r²SCAN+rVV10 run on ThN2H2 [P21/c], (110) surface finished: surface energy γ = 0.77 J/m²
r²SCAN run on BaNi12Be6 [R-3m], (10-11) surface, no spin finished: surface energy γ = 1.92 J/m²
r²SCAN+rVV10 run on ScTiPt2 [Fm-3m], (110) surface finished: surface energy γ = 1.46 J/m²
r²SCAN run on NiAcGe2(100) surface [Pmmn, orthorhombic], ISPIN = 1 finished: surface energy γ = 1.15 J/m²
r²SCAN run on TiPtAu [P4/nmm], (111) surface finished: surface energy γ = 1.61 J/m²
r²SCAN run on Zr2Hf(001) surface [Cm, monoclinic] finished: surface energy γ = 1.90 J/m²
r²SCAN+D4 run on GeNF(11-26) surface [R-3m, rhombohedral] finished: surface energy γ = 0.13 J/m²
r²SCAN+rVV10 run on CsCl-type thallous bromide(100) surface [Pm-3m, cubic] (remark: may be polar) finished: surface energy γ = 0.97 J/m²
r²SCAN run on PdCaSi3(112) surface [I4mm, tetragonal] finished: surface energy γ = 0.95 J/m²
r²SCAN+rVV10 run on RbSiN2H(010) surface [Pca21, orthorhombic] finished: surface energy γ = 0.20 J/m²
r²SCAN+rVV10 run on ZrSeS [C2/m], (100) surface finished: surface energy γ = 0.23 J/m²
GGA-PBE run on Be2Ni(001) surface [I4/mmm, tetragonal], ISPIN = 1 finished: surface energy γ = 1.65 J/m²
r²SCAN+rVV10 run on ordered K0.4Na0.6N3(001) surface [C2/m, monoclinic], differently terminated (remark: may be polar) finished: surface energy γ = 1.96 J/m²
r²SCAN+rVV10 run on GdFeO3-type PaNaO3(100) surface finished: surface energy γ = 1.28 J/m²
r²SCAN+rVV10 run on CdI2-type magnesium iodide(01-13) surface finished: surface energy γ = 0.19 J/m²
r²SCAN run on CaMgSi (calcium magnesium silicide) [P63/mmc, hexagonal], (10-12) slab finished: surface energy γ = 0.70 J/m²
r²SCAN+rVV10 run on IrRhBa2Sb2(001) surface [P-4m2, tetragonal] finished: surface energy γ = 0.31 J/m²
r²SCAN+rVV10 run on K2PbCl6 (potassium hexachloroplumbate) [P-31m, trigonal], (0001) slab finished: surface energy γ = 0.05 J/m²
r²SCAN+rVV10 run on TaBiK2O6(100) surface [Fm-3m, cubic] (remark: may be polar) finished: surface energy γ = 1.12 J/m²
r²SCAN run on Al2Pt2Ba(103) surface [P4/nmm, tetragonal] finished: surface energy γ = 0.84 J/m²
r²SCAN run on Nb2Hf3B6(131) surface [Cmmm, orthorhombic] finished: surface energy γ = 2.96 J/m²
r²SCAN run on LaNiH4 [Cmcm], (111) surface, no spin finished: surface energy γ = 0.78 J/m²
r²SCAN+rVV10 run on NaPt3O4 [Pm-3n], (111) surface finished: surface energy γ = 2.05 J/m²
r²SCAN+rVV10 run on BaGa2SiTe6 [I222], (110) surface finished: surface energy γ = 0.33 J/m²